Task: estimate the DFT-HSE06 result for substitutional In next to Fe at an interstitial site in c-Si (charge +1, spin 2, about Cs symmetry, nucleus: Fe with 9 Si at 2.41 to 2.85 Å and 1 In at 2.77 Å, part of the defect and with the most spin).
Answer: atomic spin population (Voronoi partitioning) 3.110 electrons, s-orbital spin population in the atom's PAW sphere 0.019 electrons, p-orbital spin population in the atom's PAW sphere 0.016 electrons and d-orbital spin population in the atom's PAW sphere 3.050 electrons